First-principles data

NbPd$_{2}$ (space group Immm) by optB88-vdW -> density of states within about 0.4 eV of the Fermi level 0.642 states/eV per atom
ZrIr$_{2}$Pd (space group P4/mmm), neutral iridium-on-zirconium antisite (Ir$_{Zr}$), 32 atoms per supercell by r²SCAN -> density of states within about 0.4 eV of the Fermi level 0.840 states/eV per atom